DFT results

DFT-PBEsol run on hexagonal Ge2 Ni6 Si1 in P6̄, hexagonal finished: formation energy = -0.44 eV per atom
DFT (LDA) run on tetragonal titanium molybdenum nitride (Ti₂Mo₂N₃) in I4/mmm, tetragonal finished: formation energy = -1.47 eV per atom
MACE-MPA-0 (machine-learned potential) run on cubic chromium germanide (CrGe₄) in Im3̄m, cubic finished: formation energy = 0.15 eV per atom
DFT-PBEsol run on tetragonal intermetallic CoCuAl₂ in P4/mmm, tetragonal finished: formation energy = -0.40 eV per atom
DFT-r2SCAN run on monoclinic ordered Hf₀.₅Zr₀.₅PtSe₂Te₂ in Cm, monoclinic (remark: doubtful: it includes the strain energy of another functional's geometry) finished: formation energy = -0.85 eV per atom
DFT-PBEsol run on Cu3Co in R-3m finished: formation energy = 0.16 eV per atom
DFT-HSE06 run on tetragonal ordered AuGa₀.₅Al₀.₅Se₂ in I4̄2m, tetragonal finished: formation energy = -0.47 eV per atom
DFT (LDA) run on BeSnPAs in I212121 finished: formation energy = -0.20 eV per atom
r2SCAN+D3(BJ) run on tetragonal yttrium scandium gallium nitride (Y₃Sc₂Ga₂N₇) in I4/mmm, tetragonal finished: formation energy = -1.44 eV per atom
DFT-PBEsol run on Ca4Ni3PtGa2 in Cm finished: formation energy = -0.50 eV per atom
rVV10 run on YZnPS in R-3m finished: formation energy = -1.23 eV per atom
SOGGA11 run on monoclinic C1 Ge6 Sn1 in Pm, monoclinic finished: formation energy = 0.28 eV per atom
vdW-DF3-opt1 run on tetragonal ordered Cs₀.₅Rb₀.₅MgP in P4mm, tetragonal finished: formation energy = -0.72 eV per atom
SG4 run on Cu3Al in I4/mmm finished: formation energy = -0.19 eV per atom; vs experiment: Cu3Al (phase not stated): formation enthalpy = -16.8 kcal/mol (298 K)
DFT-PBEsol run on tetragonal Li2 S4 Si1 Zn1 in I4̄, tetragonal finished: formation energy = -1.04 eV per atom
AM05 run on cubic intermetallic TiAgZnAl in F4̄3m, cubic finished: formation energy = -0.10 eV per atom